Simulation summary

crystal; case; functional; remark; result
Ta at the Σ7 (321)[-111] symmetric tilt grain boundary in fcc Rh; 1.23 solute atoms per nm²; RPBE; the same calculation in r2SCAN missed its lab check; most negative segregation energy among the sites, from the most stable site in bulk Rh (negative = attractive) -0.05 eV
migration of hafnium in the plane of the coincidence interface between Rh(111) and the Ti-terminated (111) face of TiN; 16:13 coincidence cell, rotation angle 13.9°, TiN strained by -0.4% and -0.4%; RPBE; "the same calculation in r2SCAN missed its lab check; an idealized interface; metastable, as the host can rebuild around the defect"; segregation energy from the Rh lattice interior, most stable bulk site as reference (negative = stable segregation) 0.02 eV
B diffusion along the coincidence interface of Rh(111) with two sheets of graphene; 13:16 surface unit cell match, twist angle 13.9°, graphene strain -1.6% and -1.6%; r2SCAN+rVV10; "the same calculation in r2SCAN missed its lab check; an idealized interface"; segregation energy from the Rh lattice interior, most stable bulk site as reference (negative = stable segregation) -0.48 eV
diffusion of F along the Rh(111)–α-Al2O3(0001) coincidence boundary, Al2O3 being Al-terminated; 3:1 coincidence cell, rotation angle 30°, Al2O3 strained by -2.2% and -2.2%; DFT (r2SCAN); "this method missed its lab check; an idealized interface; some host atoms leave their sites in the lowest form; the cell's two interfaces act on each other across the thin layer"; segregation energy from the Rh lattice interior, most stable bulk site as reference (negative = stable segregation) -2.66 eV
Si diffusion along the coincidence interface of Rh(111) with bcc Ta(110); 6:5 lattice match, 19.5° rotation, strains of -0.4% and -2.4% in Ta; DFT (r2SCAN); "this method missed its lab check; an idealized interface; metastable, as the host can rebuild around the defect"; segregation energy from the Rh lattice interior, most stable bulk site as reference (negative = stable segregation) -0.07 eV